First-principles data

At the r²SCAN level, CdIr2MgO12Sr6 (R32) (remark: doubtful: it includes the strain energy of another functional's geometry) shows an energy of formation of -2.34 eV per atom.
At the SevenNet-l3i5 (machine-learned potential) level, Cd2Mg2O5SZn2 (Cm) shows an energy of formation of -1.47 eV per atom.
At the PBEsol level, AgMgY (P-62m) shows an energy of formation of -0.30 eV per atom.
According to PBE, GeIn2O7Si (Cm) has an energy of formation of -1.93 eV per atom.
According to LDA, ordered Ge0.5Si0.5N (I-42d) has an energy of formation of -0.49 eV per atom.
According to PBE, TiWC2 (R-3m) (remark: doubtful: it includes the strain energy of another functional's geometry) has an energy of formation of -0.45 eV per atom.
At the r²SCAN+rVV10 level, CoHfNiSi2 (P4/nmm) (remark: doubtful: it includes the strain energy of another functional's geometry) shows an energy of formation of -0.76 eV per atom.
According to r²SCAN, B-type O3Sc2 (C2/m) (remark: doubtful: it includes the strain energy of another functional's geometry) has an energy of formation of -3.80 eV per atom. When O3Sc2 (Ia-3) is measured, the formation enthalpy is -455.6 kcal/mol (298 K).
At the TPSS level, ordered In0.4Ga0.6As (C2) (remark: doubtful: it includes the strain energy of another functional's geometry) shows an energy of formation of -0.27 eV per atom.
According to MACE-MPA-0 (machine-learned potential), CoNi3Si2 (P21/m) has an energy of formation of -0.52 eV per atom.
At the MACE-MPA-0 (machine-learned potential) level, GaO3Y (R-3c) shows an energy of formation of -2.79 eV per atom.
At the PBEsol level, PdNiGeSi (P21/m) shows an energy of formation of -0.51 eV per atom.